indium phosphide (InP) [F-43m], ordered alloy formed by replacing 1 out of every 8 P atoms with N, neutral In8P7N cell of symmetry F-43m, in tension along [111], other stresses relaxed by RPBE (remark: not checked against measurements; the structure may change to another form before the highest stress; the functionals may not fail in the same way; earlier instabilities weren't tested) => engineering strain corresponding to the ideal tensile strength 17 %, Δσ_ideal/σ_ideal(pure host) -21.4 %